We ran r2SCAN+rVV10 with HSE06 band edges on Mg on Al's site in BaAl2Te4 (P4/nbm) (site 2d at 0.75 0.25 0.5, in the growth that favours it most) (remark: further charges may be stable) and found that its formation energy with Fermi level at valence band top (charge 0) is 1.02 eV and its formation energy with Fermi level at valence band top (charge -1) is 1.40 eV. When vanadium incorporated on the gallium sublattice in chalcopyrite Ga0.5Al0.5As (I-42d) is calculated with r2SCAN with HSE06 band edges, the emission width at 300 K (hole capture at charge -1) is 0.19 eV. When nitrogen incorporated on the selenium sublattice in wurtz-stannite Cu2CdSiSe4 (Wyckoff position 2a (0, 0.29, 0.16)) is calculated with r2SCAN with HSE06 band edges (remark: further charges may be stable), the transition level above valence band (0/-1) is 0.39 eV and the transition level below conduction band (0/-1) is 1.18 eV. When nitrogen incorporated on the oxygen sublattice adjacent to sulfur incorporated on the oxygen sublattice in m-HfO2 is calculated with r²SCAN (remark: N_O–S_O(+7) has rearranged away from the named sites; N_O–S_O(+7) may not be converged; a level of N_O–S_O may be missing), the metastable transition level above valence band (+7/+6) is 1.26 eV. When the (010) surface of La(SO4)Cl (P21/c) (ending in La over O) is calculated with r²SCAN, the filled surface states above valence top is 0.13 eV, the empty surface states below conduction bottom is 0.13 eV and the tensile surface stress averaged over directions is -0.9 N/m. When sulfur incorporated on the oxygen sublattice adjacent to a sodium interstitial defect in α-quartz SiO2 is calculated with r²SCAN, the transition level above valence band (0/-1) is 4.72 eV. We ran r²SCAN on the (1 0 0) surface plane of Cs2Zn(N3)4 (Pca2_1) (terminated by Cs over 3 N) and found that its outer atoms move out from slab middle (Cs) is -0.24 Å. We ran r2SCAN with HSE06 band edges on iron incorporated on the silicon sublattice in 4H-SiC (2b position, fractional coordinates 1/3, 2/3, 0.25) and found that its emission width at 300 K (electron capture at charge +1) is 0.34 eV. When the (1 0 0) surface plane of C3H8Cl5N2NaO2Os (P-1) (terminated by H over H, C (out of CHN), N (out of HNClO), Cl, C, HClO (out of HNClO), H, HN (out of CHN), C, NaOs and H) is calculated with r2SCAN+rVV10, the moment within spheres of topmost atoms (Os) is 0.96 μB. We ran r2SCAN+rVV10 on a random alloy of Mg0.375Zn0.625Se (P63mc) and found that its mean nearest neighbour distances (Mg–Se) is 2.55 Å and its mean nearest neighbour distances (Zn–Se) is 2.46 Å. When interstitial H in Ca2BiO2(AsO4) (Cmc21) is calculated with HSE06, the transition level above valence band (+1/-1) is 3.12 eV and the transition level below conduction band (+1/-1) is 1.41 eV. We ran r²SCAN on the (1 1 1) surface plane of Rh2MnGa (Fm-3m) (terminated by a half-occupied layer of Rh over Mn) and found that its work function is 4.24 eV.